Computed values

Bi$_{25}$GaO$_{39}$ in P1, no. 1, Bi self-interstitial, in the growth that favours it most; r²SCAN with HSE06 band edges (remark: further charges may be stable); formation energy at the VBM for charge state +3 -3.69 eV; formation energy at the VBM for charge state +1 1.43 eV
beta-ZrNBr, missing N atom; r²SCAN+rVV10 with HSE06 band edges (remark: further charges may be stable); no. of unpaired e⁻ (charge +3) 0.00; no. of unpaired e⁻ (charge +2) 1; no. of unpaired e⁻ (charge +1) 0.00
LaV$_{3}$O$_{9}$ in P2$_{1}$/m, no. 11, vanadium self-interstitial; HSE; (5+/3+) charge transition level above the VBM 1.34 eV; (5+/3+) charge transition level below the CBM 2.86 eV; (3+/2+) charge transition level above the VBM 2.22 eV; (3+/2+) charge transition level below the CBM 1.99 eV; (2+/+) charge transition level above the VBM 2.57 eV; (2+/+) charge transition level below the CBM 1.63 eV
Sc0.25Bi0.75VO4 in I41/amd, random alloy; HSE; gap from the valence-band maximum to the Γ-point conduction-band edge 4.04 eV
Cu$_{0.25}$Ag$_{0.75}$AlS$_{2}$ in I$\bar{4}$2d, no. 122, statistically disordered mixed crystal; HSE; calculated band gap including spin-orbit coupling 2.96 eV; calculated band gap bowing parameter 1.02 eV
LiSi$_{2}$N$_{3}$ in Cmc2$_{1}$, no. 36, Fe-on-Li substitution; HSE; (-/2-) charge transition level above the VBM 6.00 eV; (-/2-) charge transition level below the CBM 0.51 eV; (2-/3-) charge transition level above the VBM 6.03 eV; (2-/3-) charge transition level below the CBM 0.47 eV
Ba$_{2}$Si in Pnma, no. 62, Al-on-Si substitution; r²SCAN with HSE06 band edges (remark: further charges may be stable); no. of unpaired e⁻ (charge 0) 1
4H-SiC, complex of a Mg-on-Si substitution and H in an interstitial position; HSE; complex binding energy (isolated defects minus complex) for Fermi energy at the valence band edge 1.13 eV; complex binding energy (isolated defects minus complex) for Fermi energy at mid-gap 2.40 eV; complex binding energy (isolated defects minus complex) for Fermi energy at the conduction band edge -0.34 eV; complex binding energy (isolated defects minus complex) for neutral pair from neutral constituents 3.54 eV
MgZnSnF$_{6}$ (10$\bar{1}$0) surface in P312, no. 149, terminated by SnF$_{2}$ over Mg, from the bulk band edges; r²SCAN; conduction band minimum below the vacuum level 2.43 eV
zinc-blende InP in F$\bar{4}$3m, no. 216, complex of a Sn-on-In substitution and a Zn-on-In substitution; r²SCAN; lowest obtained energy ΔE$_{min}$ at 5.91 Å defect spacing and charge 0, measured from the closest-pair configuration 0.08 eV
InAlAs2 in R3m, As on Al's site; r²SCAN+rVV10 with HSE06 band edges; no. of unpaired e⁻ (charge +2) 0.00; no. of unpaired e⁻ (charge +1) 1; no. of unpaired e⁻ (charge 0) 0.00
K$_{2}$HgCl$_{4}$·H$_{2}$O (001) surface in Pbam, no. 55, terminated by K$_{2}$Cl$_{2}$ over 2 H and, on the other side, terminated by 2 H over 2 Cl; r²SCAN; average surface energy 0.19 J m-2; average isotropic surface stress (positive = tensile) 0.1 N/m
BaCu$_{2}$O$_{2}$ (001) surface in I4$_{1}$/amd, no. 141, terminated by a half-occupied layer of Ba over O; r²SCAN; perpendicular relaxation of the outermost barium atoms away from the slab's central plane 0.11 Å
matlockite-type SrClF in P4/nmm, no. 129, S-on-F substitution; r²SCAN with HSE06 band edges; (0/-) charge transition level above the VBM 3.27 eV; (0/-) charge transition level below the CBM 4.10 eV
Pb3ZrTi2O9 in Pmm2, interstitial H; HSE (remark: further charges may be stable); (+/-) charge transition level above the VBM 2.91 eV; (+/-) charge transition level below the CBM 0.48 eV
Ca2GeSiN4 in I-4, Ca vacancy, site 2c at 0 0.5 0.25; r²SCAN with HSE06 band edges; FWHM at room temperature of the luminescence from electron capture by a centre of charge -1 0.57 eV
Ga$_{2}$SbSe$_{4}$ in P4/nnc, no. 126, missing Sb atom, in the growth that favours it most; r²SCAN+rVV10 with HSE06 band edges; formation energy ΔE$_{f}$ with the Fermi level at the center of the bandgap 0.99 eV
DyMoO4Cl in C2/m, (110) surface, ending in Cl over O, from the bulk band edges; r²SCAN (remark: 4f levels left out); IP 8.64 eV
pyrite-type PtP2 in Pa-3, (111) surface, ending in 3 P over P; r²SCAN; γ$_{surf}$ 2.19 J m-2
Sr2Zn4InGe3 in P-4m2, (100) surface, ending in SrZn2InGe over SrZn2Ge2; r²SCAN; workfunction 3.83 eV
La$_{2}$MgZn$_{4}$Ga$_{3}$ (001) surface in P$\bar{4}$m2, no. 115, terminated by Zn over MgGa; r²SCAN; workfunction 3.98 eV
LaRh3Ga2 in P6/mmm, (11-21) surface, ending in half a plane of Rh over LaRh2Ga2; r²SCAN; mean of the two principal surface stresses (tension positive) 1.6 N/m
MgAl$_{2}$SiN$_{4}$ (102) surface in I$\bar{4}$2m, no. 121, terminated by 2 N over MgAl$_{2}$Si, from the bulk band edges; HSE; IP 6.63 eV
Ni$_{2}$SiO$_{4}$ spinel (110) surface, terminated by a half-occupied layer of NiO$_{2}$ over NiSiO$_{2}$; r²SCAN+U; energy of occupied surface states above the valence band maximum 0.97 eV; empty surface state depth below E$_{C}$ 0.40 eV; mean of the two principal surface stresses (tension positive) -0.7 N/m